Simulation summary

With hybrid DFT (HSE06), we obtain for Sn5GeSiC (space group Pm) (remark: doubtful: it includes the strain energy of another functional's geometry) a formation energy of 0.44 eV per atom.
Calculations on orthorhombic CoNiAgIr (space group Pmm2, No. 25) with PBEsol+DMFT yield a largest lasting moment of a d shell in the paramagnet of 1.211 μB, a largest instantaneous moment of a d shell of 1.774 μB and a mass enhancement of the quasiparticles of 2.628.
With DFT (PBEsol), we obtain for BiTeF (space group P63mc) (-1% biaxial strain in the (0001) plane) a volume of 26.6 Å³ per atom.
With DFT (r2SCAN), we obtain for tetragonal PbSiGe6 (space group I-4, No. 82) (+2% biaxial strain parallel to (001)) a lowest optical phonon at the zone centre (negative if imaginary) of 64.88 cm⁻¹.